DFT results

Ba2RuAlO6 (#225), +3% shear strain between [110] and [001]; r²SCAN+D3(BJ)-ATM (remark: not the ground state); maximum site-projected spin moment: 1.683 μ_B; strain energy: 4.642 meV per atom; τ: 4.052 GPa
MnGa2S2Se2 (#1); TASK; maximum site-projected spin moment: 4.457 μ_B
BaMnSO (#11), +1% biaxial strain in the (010) plane; AK13; maximum site-projected spin moment: 4.339 μ_B
manganese(II) metasilicate (#148), -0.8% biaxial strain in the (0001) plane; DFT-PBEsol; maximum site-projected spin moment: 4.073 μ_B; strain energy: 1.648 meV per atom; half-trace of the in-plane stress tensor (compression negative): -3.544 GPa